[DFT (PBEsol)] Ir2O2F3 [C2/c, monoclinic]: lowest zone-centre optic mode frequency (negative when imaginary) = 128.4 cm^-1